First-principles data

aqueous conversion of [Cu(C6H6NO6)(H2O)]²⁻ (roughly tetrahedral, singlet, ligand bound by 1 amine N and 2 carboxyl O) to [Cu(C6H6NO6)]²⁻ (tetrahedral, singlet, ligand bound by 1 amine N and 3 carboxyl O), balanced by liquid water; ligand, in any protonation state: nitrilotriacetate / LC-ωPBE-D3(BJ)/SMD//B3LYP-D4 with no outer waters (remark: not checked against measurements) / standard Gibbs free energy change at 25 °C -1.9 kJ mol⁻¹
Zn(C2H5)F* dissociation to Zn(C2H5)* + F* at the (111) surface of iridium / harmonic transition-state theory on optB88-vdW//rev-vdW-DF2 (remark: the same calculation in rev-vdW-DF2 missed its lab check on barriers; no saddle was found on the path) / lg(k_fwd/s⁻¹) at 200 °C 10.8 / lg(k_fwd/s⁻¹) at 300 °C 11.3 / lg(k_fwd/s⁻¹) at 400 °C 11.7 / log10 of the reactive sticking coefficient at 300 °C 0.0
unsupported (110) nanosheet comprising 8 cationic layers of m-Hf0.5Zr0.5O2 (P21/c), Hf and Zr in alternate planes, at +3% biaxial strain, bare / r2SCAN+rVV10 (remark: not checked against measurements) / surface energy per unit area (mean of both faces, relative to the equally strained crystal) 1.69 J/m^2 / excess energy over the strain-free bulk monoclinic polymorph (P21/c) 601.1 meV per cation / excess energy of the equally strained parent bulk over the zero-strain bulk monoclinic polymorph (P21/c) 65.8 meV per cation / abs(E_vac(top face) − E_vac(bottom face)) 0.01 eV
aqueous hydrolysis step [Si(C2O4)(OH)3]⁻ + H2O → [Si(C2O4)(OH)4]²⁻ + H⁺, ligand, in any protonation state: oxalate / LC-ωPBE-D3(BJ)/SMD//B3LYP-D4 with no outer waters and a literature proton hydration energy (remark: the same calculation in ωB97M-V/SMD missed its lab check; the method's mean absolute error on like measurements is 4.1 log units) / pK_a at 25 °C 15.5
dinickel silicide(101) in Pnma, #62, outer planes as cut: Ni/Ni/Ni/Si at depths of 0.0/0.3/0.4/0.7 Å, axes: 5.0 × 3.7 × 7.0 Å / RPBE//rev-vdW-DF2 (remark: not checked against measurements) / vacuum work function 4.57 eV; vs experiment: Ni2Si (Pnma): work function = 4.94 eV
gaseous Mg(thd), name: (2,2,6,6-tetramethyl-3,5-heptanedionato)magnesium / PBE0-D3(BJ)//ωB97X-D3(BJ) (remark: not checked against measurements) / vertical ionization potential 6.26 eV / adiabatic ionisation potential (AIP) 5.95 eV / electron affinity at the fixed neutral geometry 0.41 eV / adiabatic electron affinity EA_ad 0.59 eV / vertical detachment energy of the anion 0.78 eV
gas-phase dissociative electron attachment e⁻ + P(NMe2) → P⁻ + NMe2 / ωB97M-V//ωB97X-D3(BJ) (remark: not checked against measurements) / E_th (thermochemical, 0 K) 2.22 eV
Cr + Hg system (two neutral atoms in free space), lowest electronic state found, the interaction energy over the bare nuclei's repulsion / scalar-relativistic r2SCAN (remark: not checked against measurements) / screening function at r = 1.3 Å 0.00239 / screening function at r = 1.4 Å 0.00174 / screening function at r = 1.5 Å 0.00127 / screening function at r = 1.6 Å 0.000917 / screening function at r = 1.8 Å 0.000449 / screening function at r = 2 Å 0.000199
In_5 cluster on the clean ZrN(100) surface, lowest heaped or upright form / r2SCAN+rVV10 (remark: the program warned about an electronic state) / shortest In-In distance in the cluster 2.97 Å / shortest distance to a surface N atom 2.44 Å / Σq_Bader over the cluster atoms -0.89 e / total Hirshfeld spin moment of the cluster 0.0 μB / E_adh, frozen free-cluster reference (positive = bound) 7.13 eV
4H-silicon carbide, Nb_{C}, 4H polytype, quasi-cubic (k) C site, charge +2, 1 unpaired electron, Nb relaxed off the site, no free-carrier scattering, 1e20 defects/cm³, averaged over directions / r2SCAN + T-matrix and Boltzmann transport (remark: this method missed its lab check on dopants that give free carriers; the defect's scattering is probably a little low; leaves out scattering by the defect's spin or reorientation) / LTC at 300 K with the defect modelled solely by changes in interatomic force constants 210 W/m·K
short-circuited thin-film capacitor of (001)-oriented P4mm BaTiO3 contacted by the RuO2 planes of two SrRuO3(001) electrodes, 17 cation planes thick, ending in BaO, cubic perovskite SrRuO3 strained to fit the film, abrupt single-domain model, with Sr in place of all the outermost cations at its top interface / RPBE on r2SCAN+rVV10 geometries (remark: not checked against measurements) / E_up − E_down per unit area -0.07 J/m^2
a-InGaO (In:Ga = 1:1), O atom (bonded to 3 In at 2.09 to 2.13 Å), defect-free, quenched sample 3 / DFT (r2SCAN) (remark: such values missed their lab check; a learned potential made the glass) / electric quadrupole coupling constant C_Q of the O-17 nucleus 4.19 MHz / quadrupolar asymmetry parameter η_Q 0.76
180° domain wall on the (010) plane of Pca2_1 HfO2, with the tetragonal pattern reversed and the polar layers in register, which is locally Pbca, strained across the polar axis by 0% along a and +1.5% along b / DFT-PBEsol (remark: not checked against measurements) / domain wall energy -17.4 mJ/m² / wall-migration barrier for the entire wall advancing one step, each O staying in its own cation tetrahedron 548.0 mJ/m² / ΔP across the wall (O staying in its cation tetrahedron) 104.4 μC/cm²
CH2OH adspecies on the Si termination of NiSi2(111) / RPBE//rev-vdW-DF2 (remark: the same calculation in rev-vdW-DF2 missed its lab check) / formation energy E_f with respect to gaseous CH4, H2O and H2 1.37 eV
gas-phase reaction InCp + HF → InF + CpH / r2SCAN-D4//PBE0-D3(BJ) (remark: not checked against measurements; the saddle lies below the separated products; the barrier from the reactants' complex may be much higher) / single-step enthalpy barrier at 298 K from separated reactants 1.1 kJ mol⁻¹
MoO2I2 adsorbed on the Si-terminated (112) surface of tetragonal MoSi2 / optB88-vdW//rev-vdW-DF2 (remark: the same calculation in rev-vdW-DF2 missed its lab check; the surface itself rearranges; some starts fell apart, so it may be short-lived) / chemisorption or physisorption energy (negative if bound) -3.28 eV / ΔE_form (ref. Mo(s), HI(g), H2O(g), H2(g)) -4.19 eV
reaction 5 [AlH(CH3)2]2(g) + TiI4(g) → TiAl2(s) + 4 Al(CH3)3(g) + 4 Al(CH3)2I(g) + 5 H2(g) / optB88-vdW//rev-vdW-DF2 (remark: this method missed its lab check, putting depositions too far uphill) / reaction energy (electronic) 2.73 eV / ΔG at 200 °C with each gas at 1 bar -2.48 eV / ΔG at 300 °C with each gas at 1 bar -3.48 eV / ΔG at 400 °C with each gas at 1 bar -4.48 eV
reaction FeH⁺(g) → Fe⁺(g) + H(g) / ωB97M-V//ωB97X-D3(BJ) (remark: not checked against measurements; unsure, as CCSD(T) disagrees; a ground state's spin is unsure) / 0 K dissociation energy 2.51 eV
a regular Si atom (as a self-trapping site) near the interface of monoclinic HfO2(001) on amorphous SiO2, 0.6 Å into the amorphous SiO2 from interface 1, at a site bonded to 4 O / DFT (r2SCAN) (remark: one site in one model; the carrier is trapped on other atoms nearby; the same calculation in HSE06 missed its lab check) / ε(+2/0) − E_VBM (monoclinic HfO2) 0.35 eV
gas-phase conversion of ZrCl4 to ZrCl3I via protonolysis by HI with release of HCl / transition-state theory with Eckart tunneling on ωB97M-V//ωB97X-D3(BJ) (remark: this method missed its lab check on rates) / log10 rate constant (cm3 molecule-1 s-1, 100 °C, high-P limit) -18.8 / log10 rate constant (cm3 molecule-1 s-1, 200 °C, high-P limit) -17.5 / log10 rate constant (cm3 molecule-1 s-1, 300 °C, high-P limit) -16.6 / log10 rate constant (cm3 molecule-1 s-1, 400 °C, high-P limit) -16.0
Cu2O(100) with 5.6 bridging OH per nm² (a model of copper's native oxide), acetylacetone (enol) adsorbed, 1.43 nm² cell / r2SCAN+rVV10 / shortest oxygen–hydrogen distance, from the molecule to the surface 1.80 Å / Q_Bader(adsorbate) 0.01 e
reaction Al(N(CH3)2)2(acac)* → Al(N(CH3)2)2* + acac* on Al-terminated RuAl(100), acac: acetylacetonate / optB88-vdW//rev-vdW-DF2 (remark: this method puts whole depositions too far uphill) / reaction energy for separately adsorbed reactants and products 1.01 eV
reaction C2F5I(g) → C2F5(g) + I(g), parent molecule: pentafluoroiodoethane / ωB97M-V//ωB97X-D3(BJ) (remark: not checked against measurements) / BDE at 0 K 2.18 eV
gallium arsenide in F-43m, #216, Fe_Ga at the ISF on the (111) plane, charge 0 / r2SCAN (VASP) / relaxation volume Ω_rel in the bulk-like region distant from the fault -0.9 Å^3